Computed values

zinc-blende silicon carbide, Mn replacing Si (Mn_Si), μ_tot(q = 0) = 3 μB, μ_tot(q = -1) = 4 μB
functional: HSE06
remark: such energies were too low in their lab check
vertical emission energy for recombination of a conduction band electron with the defect in charge state 0: 0.25 eV
vertical photoionization energy for electron emission from charge state -1: 0.95 eV
vertical emission energy for radiative capture of a hole by the defect in charge state -1: 1.28 eV
Franck-Condon photoionization energy for hole release from charge 0: 1.98 eV